Calculated properties

Task: estimate the DFT-HSE06 result for the trigonal AuNiBi2(10-10) surface (P-3m1) (d_slab = 15.0 Å).
Answer: work function 4.20 eV